tantalum disulfide, isolated sheet | DFT-PBEsol | density of states within about 0.2 eV of the Fermi energy: 0.733 states/eV per atom | mean 2D Young's modulus: 107.7 N/m